monoclinic B2O3 in C2/m / r²SCAN+rVV10 shifted to the HSE06 gap / n(0) 1.60 / electronic dielectric constant 2.57 / optical constant n at 589 nm 1.62 / long-wavelength Δn 0.138 / Δn at 589 nm 0.144 / Abbe no. 81; vs lab value: B2O3 (amorphous, glass): refractive index = 1.447 (at 589 nm); B2O3 (hexagonal, P3121): size of the birefringence = 0.033
orthorhombic Ca2MnN3 in Cmce / r²SCAN shifted to the HSE06 gap / n(0) 2.77 / electronic dielectric constant 7.67 / optical constant n at 589 nm 3.50 / long-wavelength Δn 0.056 / Δn at 589 nm 0.732 / direct absorption onset at α = 1 μm⁻¹ 1.80 eV
Cs2CeNp3O12 in R-3m / r²SCAN shifted to the HSE06 gap / n(0) 2.01 / electronic dielectric constant 4.05 / optical constant n at 589 nm 2.08 / long-wavelength Δn 0.022 / Δn at 589 nm 0.017 / Abbe no. 21
monoclinic TlHgAuS2 in P2/c / r²SCAN+rVV10 shifted to the HSE06 gap / n(0) 3.00 / electronic dielectric constant 9.02 / optical constant n at 589 nm 3.61 / long-wavelength Δn 0.303 / Δn at 589 nm 0.767 / direct absorption onset at α = 1 μm⁻¹ 1.62 eV
hexagonal Dy3CuSiS7 in P6_3 / r²SCAN shifted to the HSE06 gap / n(0) 2.57 / electronic dielectric constant 6.60 / optical constant n at 589 nm 2.71 / long-wavelength Δn 0.071 / Δn at 589 nm 0.094 / Abbe no. 14
rhombohedral Rb3Ce3ZrS8 in R-3m / r²SCAN+rVV10 shifted to the HSE06 gap / n(0) 2.04 / electronic dielectric constant 4.16 / optical constant n at 589 nm 2.11 / long-wavelength Δn 0.140 / Δn at 589 nm 0.175 / direct absorption onset at α = 1 μm⁻¹ 2.66 eV
monoclinic RbNdP4O12 in P2_1/c / r²SCAN shifted to the HSE06 gap / n(0) 1.60 / electronic dielectric constant 2.57 / optical constant n at 589 nm 1.61 / long-wavelength Δn 0.010 / Δn at 589 nm 0.011 / Abbe no. 78
trigonal KTlSiF6 in P312 / r²SCAN shifted to the HSE06 gap / n(0) 1.46 / electronic dielectric constant 2.14 / optical constant n at 589 nm 1.48 / long-wavelength Δn 0.008 / Δn at 589 nm 0.008 / Abbe no. 53
monoclinic C3H9BF3P in P2_1/m / r²SCAN+rVV10 shifted to the HSE06 gap / n(0) 1.55 / electronic dielectric constant 2.39 / optical constant n at 589 nm 1.56 / long-wavelength Δn 0.005 / Δn at 589 nm 0.005 / Abbe no. 68
Li2BiS3 in P-1 / r²SCAN shifted to the HSE06 gap / n(0) 2.60 / electronic dielectric constant 6.75 / optical constant n at 589 nm 2.96 / long-wavelength Δn 0.350 / Δn at 589 nm 0.450 / direct absorption onset at α = 1 μm⁻¹ 2.19 eV
rhombohedral Na3Sc3RhO8 in R-3m / r²SCAN shifted to the HSE06 gap / n(0) 2.00 / electronic dielectric constant 3.98 / optical constant n at 589 nm 1.91 / long-wavelength Δn 0.257 / Δn at 589 nm 0.350 / direct absorption onset at α = 1 μm⁻¹ 1.87 eV
orthorhombic RaPaO3 in Pnma / r²SCAN shifted to the HSE06 gap / n(0) 2.05 / electronic dielectric constant 4.21 / optical constant n at 589 nm 2.19 / long-wavelength Δn 0.010 / Δn at 589 nm 0.016 / direct absorption onset at α = 1 μm⁻¹ 2.22 eV
monoclinic ordered Rb0.5K0.5AsS2 in C2 / r²SCAN+rVV10 shifted to the HSE06 gap / n(0) 2.34 / electronic dielectric constant 5.47 / optical constant n at 589 nm 2.57 / long-wavelength Δn 0.818 / Δn at 589 nm 1.151 / direct absorption onset at α = 1 μm⁻¹ 2.74 eV
rhombohedral Cs2K2HgBi2 in R-3m / r²SCAN+rVV10 shifted to the HSE06 gap / n(0) 2.57 / electronic dielectric constant 6.59 / optical constant n at 589 nm 3.62 / long-wavelength Δn 0.826 / Δn at 589 nm 2.434 / direct absorption onset at α = 1 μm⁻¹ 1.63 eV
triclinic Rb2SbCl3F2 in P-1 / r²SCAN+rVV10 shifted to the HSE06 gap / n(0) 1.79 / electronic dielectric constant 3.21 / optical constant n at 589 nm 1.84 / long-wavelength Δn 0.071 / Δn at 589 nm 0.091 / Abbe no. 20
tetragonal KNa2At3 in I4/mmm / r²SCAN shifted to the HSE06 gap + SOC / n(0) 1.96 / electronic dielectric constant 3.84 / optical constant n at 589 nm 2.07 / long-wavelength Δn 0.000 / Δn at 589 nm 0.003 / direct absorption onset at α = 1 μm⁻¹ 2.62 eV